Within HISS, an As dangling bond (backed by two Ga and one In) with added H near the interface of Al2O3 on In0.5Ga0.5As(110) (0.6 Å into the In0.5Ga0.5As from interface 1, the upper (110) face of In0.5Ga0.5As against Al2O3) (remark: one site in one model; shallow levels aren't counted; a lower structure may be missing) is found to have a stable charge across the gap of In0.5Ga0.5As of 0.00 e.